DFT results

hcp ruthenium (0001), 8.6 Å film | PET-OMat-S (machine-learned potential) | surface energy 2.47 J/m²
ordered NiGe$_{0.5}$Si$_{0.5}$ (010) in P2$_1$/m, No. 11, 3.4 Å film | DFT-PBE | surface energy 1.36 J/m²
TiTa$_2$C$_3$ (001) in Immm, No. 71, 14.1 Å film | DFT-PBE | surface energy 3.65 J/m²
scandium oxide (0001) in R$\bar{3}$c, No. 167, 9.4 Å film | DFT-PBE (remark: doubtful: it includes the strain energy of another functional's geometry) | surface energy 1.36 J/m²
tungsten phosphide (100) in I4$_1$md, No. 109, 6.4 Å film | PET-OMat-S (machine-learned potential) | surface energy 2.15 J/m²
Ta$_2$TiN$_3$ (001) in I4/mmm, No. 139, 6.5 Å film | DFT (r2SCAN) (remark: doubtful: it includes the strain energy of another functional's geometry) | surface energy 1.24 J/m²
rock-salt yttrium nitride (001) in Fm$\bar{3}$m, No. 225, 22.1 Å film | PW91 (remark: doubtful: it includes the strain energy of another functional's geometry) | surface energy 0.99 J/m²
TiSi2-type titanium digermanide (001), 6.6 Å film | DFT-PBEsol (remark: doubtful: it includes the strain energy of another functional's geometry) | surface energy 1.80 J/m²